BaAu<sub>4</sub>As<sub>2</sub>, (100)-oriented slab, about 12 Å thick, orientation given in the ordered crystal's axes, with silver in place of the outermost gold | DFT (PBEsol) | calculated VBM–CBM gap: 0.00 eV
monoclinic RhAg<sub>2</sub>F<sub>8</sub> (#12), (100) surface plane, 9.6 Å thick layer | HSE06 hybrid DFT | calculated VBM–CBM gap: 0.00 eV
Sc2BiSe (R-3m), (10-10) surface, 4.6 Å film | HSE06 hybrid DFT | calculated VBM–CBM gap: 0.00 eV
monoclinic Ge<sub>2</sub>Si (#10), (100) surface plane, hydrogen-terminated film, 10.3 Å thick | HSE12s | calculated VBM–CBM gap: 1.84 eV
orthorhombic Ba<sub>3</sub>Au<sub>3</sub>Ag<sub>2</sub> (#63) | HSE03 | calculated VBM–CBM gap: 0.00 eV
monoclinic HfZrSe<sub>2</sub>Te<sub>2</sub> (#6), ultrathin sheet, layer count 1 | MVS | calculated VBM–CBM gap: 0.40 eV
trigonal AlGaSi2O6 (P31m) | vdW-DF2 | calculated VBM–CBM gap: 4.34 eV
orthorhombic SrNiO<sub>3</sub> (#62), (001) surface plane, 8.0 Å thick layer | HSE06 hybrid DFT | calculated VBM–CBM gap: 0.00 eV